amorphous La2Si2O7, one Kr atom, at one cell's bottleneck, centred 1.75 Å from the nearest atom of the undisturbed glass, closest contact Kr to O 2.71 Å; r2SCAN on r2SCAN+rVV10 geometries (remark: not checked against measurements; a learned potential made the glass; bonds of the glass change; what the saddle joins is unconfirmed; one of the path's saddles is unconfirmed, so the barrier may be too low; a lower path may be missing); overall permeation barrier along the optimal minimum-energy path (MEP) through the glass, referenced to the isolated gas species: 3.72 eV; bottleneck energy of the easiest diffusion path through the glass, relative to the most stable site: 2.75 eV